Computed values

r²SCAN gives Si: the Si(001) surface with 2 B, 1 Si and 3 H added, structure 2eefa8 an energy relative to the initial configuration of -7.67 eV.